Simulation summary

formula & theory & result \\
\hline
atomic oxygen on the Ti monolayer supported on Mo(110) & PET-MAD (a learned potential) & energy of adsorption of oxygen at 1/4 ML surface coverage -6.50 eV; differential O adsorption energy from 1/4 to 1/2 ML -6.46 eV; adsorption energy of oxygen on increasing the coverage from 1/2 to 1 ML -5.82 eV; out-of-plane O vibration frequency at 1/4 monolayer 496 1/cm \\
As-doped a-Ti0.50Si0.50/Si contact sample 14 (dopant on Si site 3, layer 1, coordination: 4 Ti + 2 Si) & r²SCAN (VASP, relaxed) & E_seg (bulk → site) -0.831 eV; change in electron Schottky barrier height -0.0147 eV; volume expansion caused by the dopant 2.43 Å3 \\
Co Σ5(210) grain boundary with substitutional N at the tight site & PET-OMATPES (a learned potential) & per-defect segregation energy -0.555 eV; specific grain-boundary energy 0.853 J/m^2; excess free volume 0.505 angstrom \\
a Σ9(114) grain boundary in Mo with O in hole 3 and O for its roomy atom and O for its tight atom & PET-MAD (a learned potential) & per-defect segregation energy -2.49 eV; excess free volume 1.03 angstrom \\
a (10-11) grain boundary in Ru with C in hole 1 & LDA (CP2K, unrelaxed, minimal basis) & RA product 0.4921 fΩ m² \\
S hop O → Si⁴⁺ → NH in model E of a-SiO2 with NH substituted for O (around 72, Si–O–Si angles 129° and 133°) & PET-MAD (a learned potential) & reaction energy of the hop -0.460 eV; migration barrier 1.36 eV \\
Σ5(210) Co GB co-doped with N (interstitial position 1) and B (compact substitutional position) in a cell 2 times the base size & PET-OMATPES (a learned potential) & per-defect segregation energy -1.02 eV; specific grain-boundary energy 0.326 J/m^2; excess free volume 0.513 angstrom \\
As-doped a-Co0.50Si0.50/Si contact sample 2 (dopant on Si site 1, layer 1, coordination: 1 Co + 3 Si) & a tunnelling model on r²SCAN (VASP, relaxed) & log₁₀[ρ_c/(Ω cm²)] -9.10 \\